DFT-PBEsol gives rhombohedral Sb [R-3m] a maximum phonon frequency at Γ (simulation cell) of 141.5 cm-1.
DFT-PBEsol predicts that B1 OZn has a maximum phonon frequency at Γ (simulation cell) of 501.3 cm-1.
EAM (force field) predicts that Co [Fm-3m] has a maximum phonon frequency at Γ (simulation cell) of 315.6 cm-1.
SevenNet-l3i5 (machine-learned potential) gives BaO6PbRu2 [P4/nbm] a maximum phonon frequency at Γ (simulation cell) of 548.6 cm-1 and an energy difference ΔE with respect to the I-42m ordered configuration of 2.753 meV per atom.
MACE-MPA-0 (machine-learned potential) gives BNaO2 [Amm2] a maximum phonon frequency at Γ (simulation cell) of 1533 cm-1.